According to r2SCAN+rVV10, the reaction [C8H18O3P]* + MoCl5 → Cl* + [C8H18O3P]MoCl4* at a full inhibitor layer of octylphosphonic acid (bound by OctPO3H2 → PC8H18O3* + ½ H2; 5.4 per nm²), less one molecule per cell, on bare W(110) (1.48 nm² cell) (remark: not checked against measurements; the reference layer relaxed to a lower form) has a reaction energy from the separated reactants to the adsorbed products of -2.52 eV.

At the transition-state theory on r2SCAN+rVV10 level, the reaction [C6H6N]* + Ru(tmm)(CO)3 → [C6H6N]Ru(tmm)(CO)2* + CO (Ru(tmm)(CO)3 = tricarbonyl(trimethylenemethane)ruthenium) at a full inhibitor layer of aniline (bound by aniline → C6H6N* + H*; 1.7 per nm²) on bare amorphous HfO₂ surface (1.19 nm² cell, gas at 10 Pa) (remark: not checked against measurements; an unconfirmed saddle; one patch of a glass that a learned potential made; with estimated vibrations) shows a log10 of the net turnover frequency in s⁻¹ at 150 °C, neglecting competing reactions of -19.4, a log10 of the net turnover frequency in s⁻¹ at 250 °C, neglecting competing reactions of -15.9 and a log10 of the net turnover frequency in s⁻¹ at 350 °C, neglecting competing reactions of -13.5.